Calculated properties

crystal & space group & theory & remark & magnetization M [μB per atom] \\
\hline
Mg2NCl & I-42d & r²SCAN & - & 0.0 \\
Ca3Pt4In4 & I-43m & r²SCAN & - & 0.0 \\
NbTcSb & I4/mmm & r²SCAN & - & 0.0 \\
B4N4Te3 & P2 & r²SCAN & - & 0.0 \\
Ca2CSb & I4/mmm & r²SCAN & - & 0.0 \\
ScHfCuZn & F-43m & GGA-PBEsol & - & 0.2 \\
Hf2TiN & Amm2 & r²SCAN & - & 0.0 \\
Tm6Zn23 & Fm-3m & r²SCAN & 4f moments left out & 0.0 \\